Relaxed structures from a DFT study of SiH2I adsorbed on Si-terminated Mo3Si(110) precovered with 17.0 O per nm²

They can include metastable forms and reference structures, such as a clean host or a free molecule. Learned potentials proposed many of the starting structures, and made any amorphous part.

A slab (H2IMo48O23Si25), relaxed in rev-vdW-DF2 with the first 32 atoms held:
99
Lattice="11.9807 0 0 -3.9936 11.2955 0 0 0 25" pbc="T T F"
Si 5.99 0 6
Si 9.984 1.412 6
Si 1.997 2.824 6
Si 5.99 4.236 6
Si -1.997 5.648 6
Si 1.997 7.06 6
Si 5.99 8.472 6
Si -1.997 9.884 6
Mo 0.499 0.706 6.865
Mo 3.494 0.706 6.865
Mo -0.499 3.53 6.865
Mo 8.486 3.53 6.865
Mo 4.493 6.354 6.865
Mo 7.488 6.354 6.865
Mo 0.499 9.178 6.865
Mo 3.494 9.178 6.865
Mo 7.987 0.706 7.729
Mo 5.99 2.118 7.729
Mo 3.994 3.53 7.729
Mo 1.997 4.942 7.729
Mo 0 6.354 7.729
Mo -1.997 7.766 7.729
Mo 7.987 9.178 7.729
Mo 5.99 10.589 7.729
Mo 1.498 2.118 8.594
Mo 10.483 2.118 8.594
Mo 6.489 4.942 8.594
Mo 9.485 4.942 8.594
Mo 2.496 7.766 8.594
Mo 5.491 7.766 8.594
Mo -1.498 10.589 8.594
Mo 1.498 10.589 8.594
Si 3.985 5.598 9.402
Si 7.987 7.023 9.413
Si -3.971 11.249 9.366
Si 4.007 1.396 9.454
Si 8.006 2.825 9.471
Si 0 4.274 9.453
Si 0.003 8.518 9.481
Si 3.988 9.932 9.467
Mo 1.457 6.334 10.31
Mo -1.468 6.383 10.33
Mo -2.554 9.106 10.326
Mo 9.471 0.658 10.417
Mo 6.511 0.757 10.421
Mo 5.481 3.515 10.419
Mo 2.531 3.583 10.367
Mo 6.513 9.24 10.351
Mo 0.016 2.137 10.912
Mo 5.987 6.355 10.973
Mo 3.948 7.719 10.988
Mo 1.954 0.711 11.213
Mo 10.035 3.597 11.34
Mo 8.038 4.872 11.319
Mo 2.021 9.196 11.318
Mo -0.041 10.6 11.388
O 10.868 0.753 12.006
Mo 3.44 5.2 12.034
Mo 8.316 7.584 12.005
Mo 4.26 2.13 12.115
Mo 0.699 4.816 12.095
Mo -0.442 7.794 12.079
Mo 4.553 10.281 12.124
Mo 7.588 2.223 12.159
Mo 7.084 10.003 12.629
O -3.075 10.982 12.804
O 6.606 6.811 12.876
Si -2.34 9.507 12.931
O -1.089 4.484 13.027
O 8.818 5.894 13.013
O 4.61 0.324 13.126
Si 6.242 0.301 13.062
O 2.448 1.542 13.066
O 9.399 2.554 13.134
Si 5.568 4.186 13.149
O 1.271 8.315 13.077
O 7.195 4.039 13.16
O -0.758 9.629 13.185
O 2.829 10.089 13.242
Si 0.991 2.325 13.309
Si 2.619 7.444 13.315
O 2.057 5.913 13.369
Si 5.072 7.302 13.41
O 5.586 8.934 13.425
Si 10.356 1.311 13.548
O 4.729 2.962 13.841
O 1.374 3.805 13.754
O 4.836 5.535 13.808
O 8.433 8.733 13.799
O 7.051 1.42 13.912
O -0.907 6.994 13.856
O 5.639 11.225 13.928
Si -1.821 5.66 13.95
O -0.223 1.705 14.287
O 3.759 7.652 14.46
H 9.038 3.601 16.072
Si 9.722 4.925 16.12
H 8.891 5.917 16.858
I -0.069 4.696 17.202

A slab (H2IMo48O23Si25), relaxed in rev-vdW-DF2 with the first 32 atoms held:
99
Lattice="11.9807 0 0 -3.9936 11.2955 0 0 0 25" pbc="T T F"
Si 5.99 0 6
Si 9.984 1.412 6
Si 1.997 2.824 6
Si 5.99 4.236 6
Si -1.997 5.648 6
Si 1.997 7.06 6
Si 5.99 8.472 6
Si -1.997 9.884 6
Mo 0.499 0.706 6.865
Mo 3.494 0.706 6.865
Mo -0.499 3.53 6.865
Mo 8.486 3.53 6.865
Mo 4.493 6.354 6.865
Mo 7.488 6.354 6.865
Mo 0.499 9.178 6.865
Mo 3.494 9.178 6.865
Mo 7.987 0.706 7.729
Mo 5.99 2.118 7.729
Mo 3.994 3.53 7.729
Mo 1.997 4.942 7.729
Mo 0 6.354 7.729
Mo -1.997 7.766 7.729
Mo 7.987 9.178 7.729
Mo 5.99 10.589 7.729
Mo 1.498 2.118 8.594
Mo 10.483 2.118 8.594
Mo 6.489 4.942 8.594
Mo 9.485 4.942 8.594
Mo 2.496 7.766 8.594
Mo 5.491 7.766 8.594
Mo -1.498 10.589 8.594
Mo 1.498 10.589 8.594
Si 3.985 5.597 9.402
Si 7.987 7.023 9.413
Si -3.971 11.248 9.366
Si 4.007 1.396 9.454
Si 8.006 2.825 9.471
Si 0 4.274 9.452
Si 0.003 8.518 9.482
Si 3.988 9.932 9.467
Mo 1.458 6.334 10.309
Mo -1.468 6.384 10.33
Mo -2.555 9.106 10.326
Mo 9.471 0.658 10.416
Mo 6.512 0.756 10.421
Mo 5.481 3.515 10.419
Mo 2.53 3.582 10.366
Mo 6.513 9.24 10.351
Mo 0.016 2.138 10.912
Mo 5.985 6.354 10.973
Mo 3.947 7.718 10.989
Mo 1.955 0.711 11.212
Mo 10.036 3.598 11.341
Mo 8.038 4.872 11.318
Mo 2.021 9.196 11.318
Mo -0.041 10.6 11.388
O 10.869 0.753 12.005
Mo 3.436 5.196 12.035
Mo 8.315 7.584 12.005
Mo 4.261 2.129 12.115
Mo 0.697 4.818 12.092
Mo -0.443 7.794 12.079
Mo 4.554 10.28 12.124
Mo 7.589 2.222 12.159
Mo 7.084 10.004 12.63
O -3.076 10.982 12.804
O 6.604 6.811 12.876
Si -2.341 9.507 12.931
O -1.088 4.484 13.029
O 8.818 5.894 13.013
O 4.612 0.324 13.126
Si 6.244 0.301 13.063
O 2.45 1.54 13.065
O 9.4 2.554 13.134
O 1.27 8.317 13.076
O 7.195 4.039 13.16
Si 5.568 4.185 13.151
O -0.758 9.63 13.185
O 2.83 10.088 13.241
Si 0.994 2.325 13.307
Si 2.619 7.446 13.314
O 2.053 5.916 13.369
Si 5.071 7.302 13.409
O 5.586 8.934 13.426
Si 10.357 1.312 13.547
O 1.382 3.805 13.748
O 4.732 2.96 13.843
O 4.836 5.534 13.807
O 8.432 8.734 13.8
O 7.053 1.419 13.913
O -0.909 6.995 13.857
O 5.641 11.225 13.927
Si -1.822 5.66 13.951
O -0.221 1.709 14.286
O 3.758 7.652 14.46
H 9.031 3.593 16.056
Si 9.729 4.909 16.116
H 8.917 5.9 16.877
I -0.053 4.64 17.173

A slab (H2IMo48O23Si25), relaxed in rev-vdW-DF2 with the first 32 atoms held:
99
Lattice="11.9807 0 0 -3.9936 11.2955 0 0 0 25" pbc="T T F"
Si 5.99 0 6
Si 9.984 1.412 6
Si 1.997 2.824 6
Si 5.99 4.236 6
Si -1.997 5.648 6
Si 1.997 7.06 6
Si 5.99 8.472 6
Si -1.997 9.884 6
Mo 0.499 0.706 6.865
Mo 3.494 0.706 6.865
Mo -0.499 3.53 6.865
Mo 8.486 3.53 6.865
Mo 4.493 6.354 6.865
Mo 7.488 6.354 6.865
Mo 0.499 9.178 6.865
Mo 3.494 9.178 6.865
Mo 7.987 0.706 7.729
Mo 5.99 2.118 7.729
Mo 3.994 3.53 7.729
Mo 1.997 4.942 7.729
Mo 0 6.354 7.729
Mo -1.997 7.766 7.729
Mo 7.987 9.178 7.729
Mo 5.99 10.589 7.729
Mo 1.498 2.118 8.594
Mo 10.483 2.118 8.594
Mo 6.489 4.942 8.594
Mo 9.485 4.942 8.594
Mo 2.496 7.766 8.594
Mo 5.491 7.766 8.594
Mo -1.498 10.589 8.594
Mo 1.498 10.589 8.594
Si 3.997 1.397 9.446
Si -0.011 4.283 9.432
Si -0.009 8.48 9.402
Si 4.027 9.925 9.415
Si 8.005 11.236 9.377
Si 8.03 2.864 9.515
Si 4.008 5.582 9.463
Si 7.992 7.053 9.46
Mo 6.563 0.764 10.318
Mo 2.554 3.556 10.338
Mo 1.491 6.303 10.282
Mo -1.449 6.377 10.349
Mo 9.493 0.668 10.418
Mo 5.505 3.469 10.449
Mo 6.534 9.247 10.405
Mo -2.523 9.121 10.483
Mo 0.032 2.192 10.921
Mo 3.971 7.721 10.98
Mo 5.985 6.348 11.079
Mo 2.007 9.196 11.087
Mo -0.031 10.585 11.115
Mo 1.94 0.745 11.203
Mo 10.066 3.642 11.399
Mo 7.999 4.875 11.427
O 10.893 0.841 12.044
Mo 0.678 4.868 12.02
Mo -0.35 7.78 11.991
Mo 4.439 10.317 12.039
Mo 4.394 1.908 12.121
Mo 8.201 7.591 12.063
Mo 7.649 2.051 12.165
Mo 3.351 5.015 12.162
O -1.368 9.486 12.376
Mo 7.144 10.164 12.709
Si 2.176 11.24 12.695
O -3.072 11.071 12.863
O 2.606 1.471 13.049
O -1.067 4.579 13.109
O 8.739 5.934 13.117
O 6.402 6.911 13.099
O 1.341 8.648 13.081
O 0.591 11.282 13.068
Si 1.287 2.467 13.193
O 9.453 2.502 13.201
Si 5.582 3.905 13.249
O 7.235 3.907 13.176
Si 2.563 7.552 13.202
O 1.844 6.115 13.335
Si 5.016 7.789 13.281
O 1.956 3.907 13.469
O 7.457 0.472 13.593
O 5.512 9.335 13.569
Si 10.646 1.476 13.659
O 8.379 8.831 13.726
O 4.625 5.08 13.79
O -0.961 7.161 13.764
Si -2.252 9.9 13.828
O 5.115 2.469 13.883
Si -1.82 5.79 13.979
O 0.045 2.167 14.219
O 10.434 0.06 14.333
O 3.745 7.675 14.356
O -1.531 10.162 15.144
Si 9.945 5.225 16.229
H 9.245 3.913 16.347
I 0.291 5.009 16.968
H 9.237 6.288 16.991

A slab (Mo48O23Si24), relaxed in rev-vdW-DF2 with the first 32 atoms held:
95
Lattice="11.9807 0 0 -3.9936 11.2955 0 0 0 25" pbc="T T F"
Si 5.99 0 6
Si 9.984 1.412 6
Si 1.997 2.824 6
Si 5.99 4.236 6
Si -1.997 5.648 6
Si 1.997 7.06 6
Si 5.99 8.472 6
Si -1.997 9.884 6
Mo 0.499 0.706 6.865
Mo 3.494 0.706 6.865
Mo -0.499 3.53 6.865
Mo 8.486 3.53 6.865
Mo 4.493 6.354 6.865
Mo 7.488 6.354 6.865
Mo 0.499 9.178 6.865
Mo 3.494 9.178 6.865
Mo 7.987 0.706 7.729
Mo 5.99 2.118 7.729
Mo 3.994 3.53 7.729
Mo 1.997 4.942 7.729
Mo 0 6.354 7.729
Mo -1.997 7.766 7.729
Mo 7.987 9.178 7.729
Mo 5.99 10.589 7.729
Mo 1.498 2.118 8.594
Mo 10.483 2.118 8.594
Mo 6.489 4.942 8.594
Mo 9.485 4.942 8.594
Mo 2.496 7.766 8.594
Mo 5.491 7.766 8.594
Mo -1.498 10.589 8.594
Mo 1.498 10.589 8.594
Si 4.008 1.397 9.45
Si 3.983 5.595 9.408
Si 7.995 7.016 9.424
Si -3.974 11.247 9.363
Si 8.005 2.826 9.472
Si -0.007 4.281 9.453
Si 0.004 8.521 9.48
Si 3.992 9.931 9.466
Mo 1.463 6.338 10.303
Mo -2.555 9.107 10.326
Mo 9.477 0.655 10.413
Mo 6.514 0.757 10.417
Mo 5.481 3.515 10.416
Mo 2.531 3.58 10.355
Mo -1.472 6.376 10.364
Mo 6.516 9.235 10.351
Mo 0.015 2.137 10.912
Mo 5.972 6.35 10.977
Mo 3.943 7.714 10.992
Mo 1.958 0.708 11.198
Mo 10.04 3.586 11.348
Mo 8.013 4.873 11.338
Mo 2.026 9.204 11.303
Mo -0.033 10.615 11.365
O 10.873 0.755 12.005
Mo 8.287 7.589 12.028
Mo 4.267 2.124 12.112
Mo 0.715 4.797 12.079
Mo 3.4 5.173 12.06
Mo -0.423 7.853 12.123
Mo 4.555 10.279 12.12
Mo 7.589 2.22 12.155
Mo 7.077 10.012 12.635
O -3.082 10.981 12.784
O 6.577 6.824 12.876
Si -2.35 9.509 12.939
O 4.63 0.321 13.114
Si 6.26 0.302 13.072
O 2.466 1.502 13.054
O 9.4 2.541 13.115
O 7.169 4.024 13.14
O -1.064 4.414 13.142
Si -1.654 5.925 13.104
O 8.714 5.874 13.148
O 1.276 8.366 13.091
Si 5.543 4.174 13.169
O -0.765 9.669 13.185
Si 1.03 2.32 13.286
Si 2.61 7.465 13.314
O 2.852 10.097 13.255
O 2.013 5.952 13.369
Si 5.05 7.311 13.417
O 5.571 8.944 13.431
Si 10.379 1.324 13.553
O 1.512 3.791 13.687
O 4.816 5.53 13.807
O 8.414 8.756 13.812
O 7.065 1.425 13.914
O 4.734 2.934 13.857
O 5.677 11.232 13.943
O -0.895 7.056 13.959
O -0.192 1.739 14.272
O 3.744 7.654 14.469
